CoBaO2Cl [Cmcm, no. 63] by r2SCAN+U -> electrons per atom (filled shells, Cl 3p) 5.8, band centre from the valence band top (filled shells, Cl 3p) -1.82 eV
Rh4Zn2AlSn [P4/mmm] by r2SCAN meta-GGA -> formation energy -0.70 eV/atom
C6H15ClN4O2 [P1, no. 1] by r2SCAN+rVV10 -> mean Bader charge (C) 0.72 e, mean Bader charge (H) 0.28 e, mean Bader charge (O) -1.29 e, mean Bader charge (N) -1.28 e, mean Bader charge (Cl) -0.77 e
SiTe [P-3m1] by r2SCAN+rVV10 -> volume 25.8 Å³/atom
K3PbIrO6 [R-3c] by HSE06 hybrid DFT -> calculated band gap 1.63 eV
BaAgBiTe3 [P21/m] by r2SCAN shifted to the HSE06 gap with spin–orbit coupling -> calculated onset above band gap 0.42 eV, onset of direct absorption at 10 per μm 1.52 eV, direct absorption at 589 nm 25 per μm, efficiency of an ideal solar cell 0.5 μm thick by direct absorption 15.8 %
PdCo3Sb12 [R-3, no. 148] by r2SCAN meta-GGA (remark: metallic, and in good metals electrons carry most of the heat) -> bulk over shear modulus 1.62, longitudinal sound speed 4.59 km/s, transverse sound speed 2.67 km/s, mean sound speed 2.96 km/s, Debye temperature 306 K, minimum lattice thermal conductivity 0.66 W/(m K)
Co2NaAs3O10 [P-1, no. 2] by r2SCAN+U -> electron effective mass 0.44 m_e